Computed values

* heavily doped β-Ga2O3 (C2/m) in which H occupies 1.67% of the O positions (N_H = 9.5×10²⁰ cm⁻³), neutral dopant in a periodic supercell, site coordinated by 3 Ga (1 tetrahedral), undoped r2SCAN lattice parameters, Cs site symmetry, without SOC: TASK on r²SCAN geometries (remark: the same calculation in HSE06 missed its lab check; another form is close in energy, and other methods may prefer it) calculated change in Eg on adding as many electrons to the undoped host in jellium -0.034 eV, increase in the optical gap ΔEg,opt (undoped host, equal electron density in jellium) 0.953 eV, optical effective mass of the undoped host with the same number of electrons added in a jellium background 0.437 mₑ, unscreened free-carrier plasma energy of the undoped crystal with as many electrons and a uniform neutralising background 1.73 eV
* the transition state of the gas-phase ligand exchange WF6 + TiCl4 → WClF5 + TiCl3F, singlet path, step 1 of 2: ωB97X-D3(BJ) W-F internuclear distance for the bond broken in going from reactants to products 1.93 Å, Mayer bond order for the tungsten–fluorine bond that undergoes cleavage in the reaction 0.72, Ti-Cl internuclear distance for the bond broken in going from reactants to products 2.25 Å, Mayer bond order for the titanium–chlorine bond that undergoes cleavage in the reaction 0.91, W–Cl separation for the bond created by the reaction 2.99 Å, tungsten-chlorine bond order from Mayer analysis for the bond that the reaction forms 0.25